Calculated properties

orthorhombic InAl3AsBi3 in Amm2, #38
functional: DFT-r2SCAN
density: 5.974 g/cm³
mean distance to the nearest neighbour: 2.635 Å
lattice constant a: 4.468 Å
lattice constant b: 8.868 Å
lattice constant c: 12.60 Å
mean distance from the Bi site to its 4 nearest neighbours: 2.768 Å

In5Al2As5Sb2 in R3m
functional: DFT-PBEsol
volume: 28.4 Å³ per atom